Calculations on the removal of one surface atom as SiF4(g) on bare buckled-dimer Si(100), p(2×2) cell, following HF adsorption to 3.4 × 10¹⁴ molecules cm⁻² (lateral cell area of 1.18 nm²) with r2SCAN+rVV10 (remark: not checked against measurements; an upper bound) yield a lowest removal energy found among the sites, with any ligands supplied by the surface of 5.01 eV.
Calculations on the removal of one surface atom as AlH3(g) on initially clean Al(100) after adsorption of 12.6 H atoms per nm² (lateral cell area of 1.27 nm²) with r2SCAN+rVV10 (remark: not checked against measurements; an upper bound) yield a lowest removal energy found among the sites, with any ligands supplied by the surface of 2.04 eV.
Calculations on the removal of one surface atom as H2O(g) on rearranged F-containing amorphous HfO2 after adsorption of 6.7 HF/nm² (lateral cell area of 1.20 nm²) with RPBE//r2SCAN+rVV10 (remark: not checked against measurements; a rebuilt layer, which a real surface needn't reach; an upper bound; one patch of a glass that a learned potential made) yield a lowest removal energy found among the sites, with any ligands supplied by the surface of 0.26 eV.
Calculations on the removal of one surface atom as SiH(g) on Si0.5Ge0.5(100)-(2×1), with one H on each dimer atom (lateral cell area of 1.23 nm²) with RPBE//r2SCAN+rVV10 (remark: not checked against measurements; an upper bound; one random arrangement of the alloy) yield a lowest removal energy found among the sites, with any ligands supplied by the surface of 5.23 eV.
With RPBE//r2SCAN+rVV10, we obtain for the removal of one surface atom as Cu(g) on initially bare Cu(110), after adsorbing 5.6 S per nm² (0.72 nm² cell) (remark: not checked against measurements; an upper bound) a lowest removal energy found among the sites, with any ligands supplied by the surface of 3.02 eV.